DFT results

* Ge1 Se2 Sn2 Te1 (space group #62), temperature: 300: Boltzmann equation in PET-MAD, on a structure that the potential relaxed and DFT didn't average κ$_L$ at room temperature (MLIP, BTE) 1.73 W/(m K), phonon thermal conductivity in the direction of highest conductivity at room temperature from Boltzmann transport calculations with an ML potential 3.67 W/(m K), κ$_L$ along the lowest-κ direction at room temperature (MLIP, BTE) 0.44 W/(m K), max-to-min anisotropy ratio of the phonon thermal conductivity at room temperature from BTE calculations with a machine-learned force field 8.36, orientation-averaged phonon thermal conductivity at room temperature excluding phonon-isotope scattering (BTE with MLIP force constants) 1.77 W/(m K), average phonon linewidth-to-frequency ratio at room temperature from the Boltzmann transport equation with a machine-learned interatomic potential 1.60 %
* Cd1 Ge1 K2 Te6 Zn2 (space group #15), temperature: 300: Boltzmann equation in PET-MAD, on a structure that the potential relaxed and DFT didn't average κ$_L$ at room temperature (MLIP, BTE) 0.28 W/(m K), phonon thermal conductivity in the direction of highest conductivity at room temperature from Boltzmann transport calculations with an ML potential 0.37 W/(m K), κ$_L$ along the lowest-κ direction at room temperature (MLIP, BTE) 0.18 W/(m K), max-to-min anisotropy ratio of the phonon thermal conductivity at room temperature from BTE calculations with a machine-learned force field 2.04, orientation-averaged phonon thermal conductivity at room temperature excluding phonon-isotope scattering (BTE with MLIP force constants) 0.28 W/(m K), average phonon linewidth-to-frequency ratio at room temperature from the Boltzmann transport equation with a machine-learned interatomic potential 6.10 %
* Ba1 La4 O13 Si3 (space group #173), temperature: 300: Boltzmann equation in PET-MAD, on a structure that the potential relaxed and DFT didn't average κ$_L$ at room temperature (MLIP, BTE) 1.32 W/(m K), phonon thermal conductivity in the direction of highest conductivity at room temperature from Boltzmann transport calculations with an ML potential 1.55 W/(m K), κ$_L$ along the lowest-κ direction at room temperature (MLIP, BTE) 1.20 W/(m K), max-to-min anisotropy ratio of the phonon thermal conductivity at room temperature from BTE calculations with a machine-learned force field 1.29, orientation-averaged phonon thermal conductivity at room temperature excluding phonon-isotope scattering (BTE with MLIP force constants) 1.32 W/(m K), average phonon linewidth-to-frequency ratio at room temperature from the Boltzmann transport equation with a machine-learned interatomic potential 3.18 %
* magnesium silicon nitride (MgSiN$_2$) (space group #33), temperature: 300: Boltzmann equation in PET-MAD, on a structure that the potential relaxed and DFT didn't average κ$_L$ at room temperature (MLIP, BTE) 50.11 W/(m K), phonon thermal conductivity in the direction of highest conductivity at room temperature from Boltzmann transport calculations with an ML potential 51.55 W/(m K), κ$_L$ along the lowest-κ direction at room temperature (MLIP, BTE) 47.48 W/(m K), max-to-min anisotropy ratio of the phonon thermal conductivity at room temperature from BTE calculations with a machine-learned force field 1.09, orientation-averaged phonon thermal conductivity at room temperature excluding phonon-isotope scattering (BTE with MLIP force constants) 52.29 W/(m K), average phonon linewidth-to-frequency ratio at room temperature from the Boltzmann transport equation with a machine-learned interatomic potential 0.45 %
* Ba1 La1 S4 Sc2 Se2 Tl1 (space group #9), temperature: 300: Boltzmann equation in PET-MAD, on a structure that the potential relaxed and DFT didn't average κ$_L$ at room temperature (MLIP, BTE) 0.63 W/(m K), phonon thermal conductivity in the direction of highest conductivity at room temperature from Boltzmann transport calculations with an ML potential 0.89 W/(m K), κ$_L$ along the lowest-κ direction at room temperature (MLIP, BTE) 0.42 W/(m K), max-to-min anisotropy ratio of the phonon thermal conductivity at room temperature from BTE calculations with a machine-learned force field 2.15, orientation-averaged phonon thermal conductivity at room temperature excluding phonon-isotope scattering (BTE with MLIP force constants) 0.63 W/(m K), average phonon linewidth-to-frequency ratio at room temperature from the Boltzmann transport equation with a machine-learned interatomic potential 3.65 %
* Ag1 In1 Sn2 Te8 Zn2 (space group #81), temperature: 300: Boltzmann equation in PET-MAD, on a structure that the potential relaxed and DFT didn't average κ$_L$ at room temperature (MLIP, BTE) 1.98 W/(m K), phonon thermal conductivity in the direction of highest conductivity at room temperature from Boltzmann transport calculations with an ML potential 2.23 W/(m K), κ$_L$ along the lowest-κ direction at room temperature (MLIP, BTE) 1.86 W/(m K), max-to-min anisotropy ratio of the phonon thermal conductivity at room temperature from BTE calculations with a machine-learned force field 1.20, orientation-averaged phonon thermal conductivity at room temperature excluding phonon-isotope scattering (BTE with MLIP force constants) 2.00 W/(m K), average phonon linewidth-to-frequency ratio at room temperature from the Boltzmann transport equation with a machine-learned interatomic potential 1.41 %
* nickel(II) oxide (NiO) (space group #225), temperature: 300, grain: 20: Boltzmann equation in PET-OMat, on a structure that the potential relaxed and DFT didn't (remark: without scattering by spins) average κ$_L$ at room temperature (MLIP, BTE) 33.47 W/(m K), phonon thermal conductivity in the direction of highest conductivity at room temperature from Boltzmann transport calculations with an ML potential 33.47 W/(m K), κ$_L$ along the lowest-κ direction at room temperature (MLIP, BTE) 33.47 W/(m K), max-to-min anisotropy ratio of the phonon thermal conductivity at room temperature from BTE calculations with a machine-learned force field 1.00, orientation-averaged phonon thermal conductivity at room temperature excluding phonon-isotope scattering (BTE with MLIP force constants) 34.27 W/(m K), a-axis lattice thermal conductivity at room temperature (BTE, machine-learned potential) 33.47 W/(m K); vs observed: thermal conductivity = 0.37 W/(cm K), or 37 W/(m K) (single crystal, 310 K)
* zinc silicon arsenide (ZnSiAs$_2$) (space group #122), temperature: 300: Boltzmann equation in PET-MAD, on a structure that the potential relaxed and DFT didn't average κ$_L$ at room temperature (MLIP, BTE) 24.47 W/(m K), phonon thermal conductivity in the direction of highest conductivity at room temperature from Boltzmann transport calculations with an ML potential 25.20 W/(m K), κ$_L$ along the lowest-κ direction at room temperature (MLIP, BTE) 23.02 W/(m K), max-to-min anisotropy ratio of the phonon thermal conductivity at room temperature from BTE calculations with a machine-learned force field 1.09, orientation-averaged phonon thermal conductivity at room temperature excluding phonon-isotope scattering (BTE with MLIP force constants) 25.49 W/(m K), average phonon linewidth-to-frequency ratio at room temperature from the Boltzmann transport equation with a machine-learned interatomic potential 0.47 %; vs observed: thermal conductivity = 14 W/(m K) (298 K)